Calculations on BaYIO6 in P312 with DD-r²SCANH with spin-orbit coupling yield a DD-r2SCANH minimum direct gap minus fundamental gap of 0.00 eV.
With DD-r²SCANH with spin-orbit coupling, we obtain for Zn2Al3Sb3Se2 in Imm2, no. 44 a DD-r2SCANH minimum direct gap minus fundamental gap of 0.00 eV.
With DD-r²SCANH with spin-orbit coupling, we obtain for Lu2In4O9 in P-3c1 a DD-r2SCANH minimum direct gap minus fundamental gap of 0.00 eV.
Calculations on Hg2Zn2(SO4)3 in C2/c, no. 15 with DD-r²SCANH with spin-orbit coupling yield a DD-r2SCANH minimum direct gap minus fundamental gap of 0.17 eV.